Simulation summary

| compound | functional | remark | thermochemical threshold energy at 0 K [eV] |
|---|---|---|---|
| gas-phase dissociative ionization e⁻ + SnMeBr → SnMe + Br⁺ + 2 e⁻ | CCSD(T)//ωB97X-D3(BJ) | not checked against measurements | 15.08 |
| electron-impact fragmentation of BH2(OH2) gas into the anion BH2⁻ and the cation H2O⁺ | B2GP-PLYP-D3(BJ)//ωB97X-D3(BJ) | not checked against measurements; a ground state's spin is unsure; the neutral has a lower form | 12.83 |
| the gas-phase dissociative electron attachment e⁻ + BH2(NCO) → BH2 + NCO⁻ | PBE0-D3(BJ)//ωB97X-D3(BJ) | not checked against measurements | 2.46 |
| ionizing electron collision that splits a free MnI molecule to give I + Mn⁺ + 2e | ωB97M-V//ωB97X-D3(BJ) | not checked against measurements; includes a large, rough spin-orbit shift | 9.53 |
| the gas-phase ion-pair formation e⁻ + AsH2(OiPr) → AsH2⁻ + OiPr⁺ (rearranged) + e⁻ | r2SCAN-D4//ωB97X-D3(BJ) | not checked against measurements | 7.16 |
| the gas-phase dissociative electron attachment e⁻ + SeI4 → SeI3 + I⁻ | ωB97M-V//ωB97X-D3(BJ) | not checked against measurements | -2.49 |
| gas-phase ion-pair formation e⁻ + Ni(MeCp) → Ni⁺ + MeCp⁻ + e⁻ | PBE0-D3(BJ)//ωB97X-D3(BJ) | not checked against measurements | 8.83 |
| the gas-phase ion-pair formation e⁻ + GaCl(OEt) → GaCl⁻ + OEt⁺ (rearranged) + e⁻ | r2SCAN-D4//ωB97X-D3(BJ) | not checked against measurements | 7.62 |